First-principles data

We ran RPBE on r2SCAN geometries on one impact of a neutral 25 eV Kr atom on (2×1)-reconstructed silicon (100) surface with one bromine atom bonded to each dimer atom (normal incidence, aimed 0.1 Å from the highest Si atom, on a line passing 0.77 Å from an Br 2.1 Å above the top and 0.10 Å from an Si at the top, slab at 0 K, at the moment of greatest force on the projectile) (remark: not checked against measurements; one trajectory, not a mean) and found that its potential energy U, with U = 0 for the slab at rest and the projectile infinitely far away is 11.80 eV.